Computed values

crystal  system  functional  remark  result
gas-phase reaction SiCl3(O2CH) → SiHCl3 + CO2  -  r²SCAN-D4//PBE0-D3(BJ)  not checked against measurements  one-step activation enthalpy at 298 K 214.3 kJ mol⁻¹
the gas-phase reaction Ni(CH2CHCH2)Cp → Ni + cyclo[CH(CH2CHCH2)CHCHCHCH]  -  rev-vdW-DF2//PBE0-D3(BJ)  the same calculation in ωB97M-V missed its lab check on main-group barriers; the saddle lies below the separated products; the products need a change of spin  ΔH‡(298 K), single step 162.9 kJ mol⁻¹
gas-phase silylation reaction Ti(CH3)Cl3 + Si2H6 → Ti(SiH3)Cl3 + SiH3CH3  -  ωB97M-V//ωB97X-D3(BJ)  not checked against measurements; a lower saddle may exist  enthalpy of activation at 298 K (singlet pathway, from separated reactants) 152.1 kJ mol⁻¹
gas-phase reaction PH3 + NH3 → PH2(NH2) + H2  -  CCSD(T)//PBE0-D3(BJ)  not checked against measurements; the barrier from the reactants' complex may be much higher  one-step barrier height in enthalpy at 298 K with respect to the free reactants 268.9 kJ mol⁻¹
gas-phase reaction MoO2Br2 + Si(OOH)(OSiH3)3 → MoO2(OOSi(OSiH3)3)Br + HBr  second reactant: a molecular model of a hydroperoxide; surface modeled: silica  r²SCAN-D4//ωB97X-D3(BJ)  not checked against measurements; another of the model's groups binds in the highest saddle, which may lie too low  enthalpy of activation at 298 K (singlet pathway, from separated reactants) 16.9 kJ mol⁻¹
gas-phase abstraction Ir(MeCp)(cod) + CH3 → Ir(cyclo[C(CH2)CHCHCHCH])(cod) + CH4  cod: 1,5-cyclooctadiene  PW6B95-D3(BJ)//ωB97X-D3(BJ)  the same calculation in ωB97M-V missed its lab check on activation energies  enthalpy barrier at 298 K with respect to the free reactants on the doublet potential energy surface 31.1 kJ mol⁻¹
gas-phase reaction Hf(MeCp)2(CH3)2 + cyclo[CH2SiH2CH2SiH2] → Hf(CH2SiH2CH2SiH2CH3)(MeCp)2(CH3)  second reactant: a molecular model of a carbosilane ring of two Si; surface modeled: a low-k organosilicate  ωB97M-V//ωB97X-D3(BJ)  not checked against measurements; another of the model's groups binds in the highest saddle, which may lie too low  enthalpy of activation at 298 K (singlet pathway, from separated reactants) 151.1 kJ mol⁻¹
gas-phase reaction cyclo[C(CH3)(SiH3)CHCHCHCH] → cyclo[C(CH2)CHCHCHCH] + SiH4  -  rev-vdW-DF2//PBE0-D3(BJ)  the same calculation in ωB97M-V missed its lab check on main-group barriers  ΔH‡(298 K), single step 266.2 kJ mol⁻¹
exchange reaction WF6(g) + Al(C2H5)3(g) → W(C2H5)F5(g) + Al(C2H5)2F(g)  -  ωB97M-V//ωB97X-D3(BJ)  not checked against measurements  enthalpy of activation at 298 K (singlet pathway, from separated reactants) 21.3 kJ mol⁻¹
formation of CoHI(CO)3 from Co(CO)3 and HI by gas-phase oxidative addition  -  ωB97M-V//ωB97X-D3(BJ)  this method missed its lab check on activation energies  enthalpy barrier at 298 K with respect to the free reactants on the doublet potential energy surface -22.4 kJ mol⁻¹
gas-phase reaction Ni(acac)2 → Ni(acac)(CH3) + CH3C(O)CHCO  acac: acetylacetonate  ωB97M-V//PBE0-D3(BJ)  this method missed its lab check on main-group barriers; the saddle lies below the separated products; unsure, as CCSD(T) disagrees; spin-contaminated; a ground state's spin is unsure; a bond opens before this saddle, over an unknown barrier; the products need a change of spin  ΔH‡(298 K), single step 213.8 kJ mol⁻¹
exchange reaction MoF6(g) + Si2H6(g) → MoHF5(g) + SiH3SiH2F(g)  -  PW6B95-D3(BJ)//ωB97X-D3(BJ)  not checked against measurements  enthalpy of activation at 298 K (singlet pathway, from separated reactants) 78.8 kJ mol⁻¹
gas-phase reaction AlH(CH3)Br → Al(CH3) + HBr  -  r²SCAN-D4//PBE0-D3(BJ)  the same calculation in ωB97M-V missed its lab check on main-group barriers; the saddle lies below the separated products  ΔH‡(298 K), single step 260.4 kJ mol⁻¹
gas-phase reaction ZnH2 + H2O → ZnH(OH) + H2  -  CCSD(T)//PBE0-D3(BJ)  not checked against measurements; the barrier from the reactants' complex may be much higher  one-step barrier height in enthalpy at 298 K with respect to the free reactants 65.0 kJ mol⁻¹
gas-phase reaction AsMe3 + H2O → AsMe2(OH) + CH4  -  r²SCAN-D4//PBE0-D3(BJ)  not checked against measurements; the barrier from the reactants' complex may be much higher  one-step barrier height in enthalpy at 298 K with respect to the free reactants 228.5 kJ mol⁻¹
gas-phase reaction Cu(Me-amd) → CuH + CH3NC(CH3)NCH2  Me-amd: N,N'-dimethylacetamidinate  ωB97M-V//PBE0-D3(BJ)  this method missed its lab check on main-group barriers; the saddle lies below the separated products  ΔH‡(298 K), single step 67.9 kJ mol⁻¹
the gas-phase reaction InMe2(OtBu) → InMe2(OH) + Me2C=CH2  -  ωB97M-V//PBE0-D3(BJ)  not checked against measurements  one-step activation enthalpy at 298 K 249.2 kJ mol⁻¹; single-step Gibbs free energy barrier at 298 K and 1 bar 246 kJ mol⁻¹; single-step Gibbs free energy barrier at 500 K and 1 bar 244 kJ mol⁻¹; single-step Gibbs free energy barrier at 700 K and 1 bar 242 kJ mol⁻¹
gas-phase reaction ZrH4 + NH3 → ZrH3(NH2) + H2  -  ωB97M(2)//PBE0-D3(BJ)  not checked against measurements; the reactants first form a complex; the barrier from the reactants' complex may be much higher  one-step barrier height in enthalpy at 298 K with respect to the free reactants -24.5 kJ mol⁻¹
the gas-phase silylation RuCl2(CO)3 + SiH4 → Ru(SiH3)Cl(CO)3 + HCl  -  PW6B95-D3(BJ)//ωB97X-D3(BJ)  not checked against measurements  enthalpy of activation at 298 K (singlet pathway, from separated reactants) 5.6 kJ mol⁻¹
the gas-phase reaction Sn(iPr)(NMe2)3 + NH3 → Sn(NH2)(NMe2)3 + C3H8  -  r²SCAN-D4//PBE0-D3(BJ)  not checked against measurements; the barrier from the reactants' complex may be much higher  one-step barrier height in enthalpy at 298 K with respect to the free reactants 144.8 kJ mol⁻¹
gas-phase formation of Ti(CH3O)F3 and HF from TiF4 and CH3OH by protonolysis  -  CCSD(T)//ωB97X-D3(BJ)  the same calculation in ωB97M-V missed its lab check on activation energies; the saddle lies below the separated products; its basis overbinds saddles with such heavy atoms, so the barrier is probably too low  enthalpy of activation at 298 K (singlet pathway, from separated reactants) 9.5 kJ mol⁻¹
gas-phase oxidative addition Ir(C2H4)Cp + CH3CH2I → Ir(C2H4)(C2H5)CpI  -  PW6B95-D3(BJ)//ωB97X-D3(BJ)  the same calculation in ωB97M-V missed its lab check on activation energies; backside and radical paths weren't searched  enthalpy of activation at 298 K (singlet pathway, from separated reactants) 4.3 kJ mol⁻¹
gas-phase reaction In(OtBu)3 + H2O → In(OH)(OtBu)2 + tBuOH  -  r²SCAN-D4//PBE0-D3(BJ)  not checked against measurements; the saddle lies below the separated products; the reactants first form a complex; the barrier from the reactants' complex may be much higher  one-step barrier height in enthalpy at 298 K with respect to the free reactants -61.2 kJ mol⁻¹
gas-phase reaction ZrCl4 + NH3 → ZrCl3(NH2) + HCl  -  ωB97M-V//PBE0-D3(BJ)  not checked against measurements; the saddle lies below the separated products; the barrier from the reactants' complex may be much higher  one-step barrier height in enthalpy at 298 K with respect to the free reactants 70.8 kJ mol⁻¹; single-step activation free energy from separated reactants at 298 K and 1 bar 109 kJ mol⁻¹; single-step activation free energy from separated reactants at 500 K and 1 bar 136 kJ mol⁻¹; single-step activation free energy from separated reactants at 700 K and 1 bar 163 kJ mol⁻¹
the gas-phase oxidative addition PtCl2(CO)2 + CH4 → PtH(CH3)Cl2(CO)2  -  r²SCAN-D4//ωB97X-D3(BJ)  the same calculation in ωB97M-V missed its lab check on activation energies  enthalpy of activation at 298 K (singlet pathway, from separated reactants) 212.9 kJ mol⁻¹
gas-phase reaction Hf(OtBu)4 + NH3 → Hf(NH2)(OtBu)3 + tBuOH  -  PBE0-D3(BJ)  not checked against measurements; the saddle lies below the separated products; the barrier from the reactants' complex may be much higher  one-step barrier height in enthalpy at 298 K with respect to the free reactants 26.4 kJ mol⁻¹; ΔS_act at 298 K, 1 bar (one step, reactants at infinite separation) -209 J/(mol K)
gas-phase reaction Si(CH3)3(OH) → Si(CH3)2(O) + CH4  -  r²SCAN+rVV10//PBE0-D3(BJ)  the same calculation in ωB97M-V missed its lab check on main-group barriers  ΔH‡(298 K), single step 242.0 kJ mol⁻¹
the gas-phase reaction Al(CH3O)(CH3)2 → AlH(CH3)2 + HCHO  -  CCSD(T)//PBE0-D3(BJ)  the same calculation in ωB97M-V missed its lab check on main-group barriers; the saddle lies below the separated products  ΔH‡(298 K), single step 191.4 kJ mol⁻¹
exchange reaction NbF5(g) + Si2H6(g) → NbHF4(g) + SiH3SiH2F(g)  -  PBE0-D3(BJ)//ωB97X-D3(BJ)  not checked against measurements  enthalpy of activation at 298 K (singlet pathway, from separated reactants) 71.5 kJ mol⁻¹
gas-phase oxidative addition WCp2 + SiH4 → WH(SiH3)Cp2  -  ωB97M-V//ωB97X-D3(BJ)  this method missed its lab check on activation energies; spin-contaminated; strong spin-orbit coupling is left out  enthalpy of activation at 298 K (singlet pathway, from separated reactants) 29.9 kJ mol⁻¹
gas-phase reaction Mg(OMe)2 → MgH(OMe) + HCHO  -  PBE0-D3(BJ)  not checked against measurements; the saddle lies below the separated products  one-step activation enthalpy at 298 K 165.3 kJ mol⁻¹; one-step activation entropy at 298 K and 1 bar 18 J/(mol K)
gas-phase reaction Al(NEtMe)3 + H2O → Al(NEtMe)2(OH) + HNEtMe  -  r²SCAN-D4//PBE0-D3(BJ)  not checked against measurements; the saddle lies below the separated products; the reactants first form a complex; the barrier from the reactants' complex may be much higher  one-step barrier height in enthalpy at 298 K with respect to the free reactants -66.1 kJ mol⁻¹